Simulation summary

According to PET-OMat-S (machine-learned potential), Co4Nb2TaTi (space group Amm2) has a volume of 14 Å³/atom.
At the DFT-r2SCAN level, KO6ScTi2 (space group Fm-3m) shows a volume of 11 Å³/atom.
According to MACE-MPA-0 (machine-learned potential), FeRu (space group P4/nmm) has a bulk modulus of 215 GPa.
At the DFT-PBE level, wurtzite TeZn shows a hole mass (harmonic mean over directions) of 0.211 m_e. Experiment gives TeZn (F-43m) a hole mass of 0.6 m_e (300 K).
At the DFT-PBE level, ReWS4 (space group P-6m2) (on the lattice of TaWS4) shows a net moment of 0.1 μB/atom.
At the DFT (LDA) level, K2OSe (space group P63mc) shows a hole mass (harmonic mean over directions) of 1.016 m_e.
According to DFT-PBEsol, GaAl2F9 (space group P4/mmm) has an energy of formation of -3.3 eV/atom.
According to PW91, Ba2ZnBi2 (space group Ibam) (-1.5% biaxial strain in the (010) plane) (remark: doubtful: the gap is so narrow that the bands may be crossed or inverted) has a calculated smallest direct gap of 0.302 eV.